{"compound": "ZrCoSi", "space_group": "P4/nmm", "system": "(100) surface, 5.6 Å film", "method": "r2SCAN meta-GGA", "calculated band gap [eV]": 0.0}
{"compound": "MgZn3S2Se2", "space_group": "Pm", "method": "HSE06 hybrid DFT", "calculated widest gap in the density of states around EF [eV]": 2.947, "calculated energy gap between occupied and unoccupied states [eV]": 2.947}
{"compound": "La2YCo9", "space_group": "C2/m", "system": "Ir substituting for Co (12-fold site), 1 in 27", "method": "r2SCAN meta-GGA", "density of states within about 0.4 eV of the Fermi energy [states/eV per atom]": 0.824, "spin polarization near the Fermi level [%]": -48.57, "net μ_spin per cell [μB]": 35.36, "maximum local spin moment [μB]": 1.896}
{"compound": "RbKAg2Te2", "space_group": "P-3m1", "system": "(11-20) surface, 7.1 Å film", "method": "HSE12s", "remark": "doubtful: it includes the strain energy of another functional's geometry", "surface energy σ [J m-2]": 0.3}
{"compound": "NiRu", "space_group": "P3m1, trigonal", "method": "HSE06 hybrid DFT", "density of states within about 0.2 eV of the Fermi energy [states/eV per atom]": 0.636}
{"compound": "BiSbSe3", "space_group": "Pmn21, orthorhombic", "system": "atomically thin sheet, 1 ML", "method": "DFT-LDA", "remark": "doubtful", "hole effective mass (harmonic mean over directions) [m_e]": 0.465}
{"compound": "SnZn3RhLa3Ge", "space_group": "P-6, hexagonal", "method": "MS-PBEl", "remark": "doubtful: it includes the strain energy of another functional's geometry", "enthalpy of mixing ΔH_mix from the P-62m end members La3RhZn3Sn2 and La3RhZn3Ge2 [meV atom⁻¹]": 7.401}
{"compound": "ordered Ga0.75Al0.25N", "space_group": "R3m, rhombohedral", "system": "neutral missing gallium atom (site 2 of 3), relative to the pure elements, supercell of 32 atoms", "method": "DFT-LDA", "remark": "doubtful: it includes the strain energy of another functional's geometry", "E_form [eV]": 8.2}
{"compound": "15R-zinc sulphide", "system": "substitutional antimony on the sulfur site (site 4 of 5), 20% Sb substitution", "method": "r2SCAN meta-GGA", "remark": "doubtful", "net μ_spin per cell [μB]": 0.306, "maximum local spin moment [μB]": 0.130}
{"compound": "YNiIn2", "space_group": "Cmcm", "system": "(001) surface, 10.9 Å film", "method": "HSE06 hybrid DFT", "calculated band gap [eV]": 0.0}
{"compound": "CaAg2Cu9", "space_group": "C2/m", "system": "neutral Ag vacancy, 36-atom cell, from the pure elements", "method": "r2SCAN meta-GGA", "E_form [eV]": 1.4}
{"compound": "PbBa4At4", "system": "(001) surface slab, ~11 Å thick, indexed on the ordered crystal's axes", "method": "r2SCAN meta-GGA", "VBM depth below vacuum [eV]": 3.2}
{"compound": "Sc10Ga3Sb3", "space_group": "P-62m", "system": "neutral Sc-on-Sb antisite, 32-atom cell, from the pure elements", "method": "PET-OMat-S (machine-learned potential)", "E_form [eV]": 3.5}
{"compound": "PdTl2ClBr3", "space_group": "Amm2, orthorhombic", "method": "PET-OMat-S (machine-learned potential)", "bulk modulus K [GPa]": 12}
{"compound": "Ga2Co3Y", "space_group": "P6/mmm, hexagonal", "system": "substitutional zirconium on the yttrium site (6-fold site), site fraction 1/6", "method": "r2SCAN meta-GGA", "density of states within about 0.4 eV of the Fermi energy [states/eV per atom]": 0.659, "spin polarization near the Fermi level [%]": -31.51, "net μ_spin per cell [μB]": 20.14, "maximum local spin moment [μB]": 1.858}
{"compound": "Pb5SnS4Se2", "space_group": "P-3m1", "system": "(10-10) surface, 3.6 Å film", "method": "r2SCAN meta-GGA", "electron affinity (EA) [eV]": 3.7}
{"compound": "Mg2CdZn2O5", "space_group": "C2", "system": "neutral Mg vacancy, 30-atom cell, from the pure elements", "method": "MACE-MPA-0+D3(BJ) (machine-learned potential)", "E_form [eV]": 7.5}
{"compound": "IrZr6Sb2", "space_group": "P31m, trigonal", "system": "neutral missing zirconium atom (13-fold site), 27-atom host supercell", "method": "HSE06 hybrid DFT", "density of states within about 0.4 eV of the Fermi energy [states/eV per atom]": 0.675}
{"compound": "ordered ScTa0.75Nb0.25O4", "space_group": "C2, monoclinic", "method": "GGA-PBEsol", "V/N [Å³/atom]": 12}
{"compound": "Cd3ZnSeTe3", "space_group": "Pm", "method": "HSEsol", "calculated widest gap in the density of states around EF [eV]": 1.453, "calculated energy gap between occupied and unoccupied states [eV]": 1.453}
{"compound": "NiTi", "space_group": "P21/m", "system": "(001) surface, 4.6 Å film", "method": "r2SCAN meta-GGA", "density of states within about 0.2 eV of the Fermi energy [states/eV per atom]": 0.699}
{"compound": "CuIrO4", "space_group": "I41md, tetragonal", "system": "(110) surface plane, d_slab = 4.4 Å", "method": "r2SCAN meta-GGA", "work function φ [eV]": 7.1}
{"compound": "Ta3Nb3W2C4", "space_group": "P3m1", "system": "Zr substituting for Ta (site 2 of 3), 1 in 12", "method": "SCAN+rVV10", "density of states within about 0.4 eV of the Fermi energy [states/eV per atom]": 0.365}
{"compound": "BaSr3Pd", "space_group": "Cmc21", "system": "(110) surface, 7.4 Å film", "method": "GGA-PBEsol", "mean distance to the closest neighbouring atom [angstrom]": 2.922, "vertical distance between the film's topmost and bottommost nuclei [angstrom]": 6.085, "separation of the closest pair of atoms [angstrom]": 2.882}